Simulation summary

formula, case, method, remark, isotropic ¹⁷O hyperfine constant A_iso [MHz], A_dip(¹⁷O) (A∥ = A_iso + 2A_dip) [MHz], oxygen-17 quadrupole coupling constant (QCC) [MHz], ∫(ρ↑ − ρ↓) dV over the atom's Voronoi cell [electrons]
alpha-quartz silica, "C-C pair (C_{O}–C_{O}), charge +1, spin 1/2, about C1 symmetry, nucleus: O with 2 Si at 1.57 to 1.64 Å, 2.98 Å from the atom with the most spin", DD-PBE0 on HSE06 geometries, this charge is never the stable one, -4.35, -5.87, -5.29, 0.030